First-principles data

ferroelectric NbLiO3, -2% strain applied along the [1-100] axis
functional: DFT-r2SCAN
lowest optical phonon at the zone centre (negative if imaginary): 158.2 cm⁻¹
mean electronic relative permittivity: 4.907
long-wavelength refractive index (mean over directions): 2.215
expt.: unstrained NbLiO3 (R3c): electronic permittivity 4.5 (single crystal, at 1060 nm, square of refractive index at 1.06 um); unstrained NbLiO3 (trigonal, R3c): refractive index 2.286 (at 633 nm)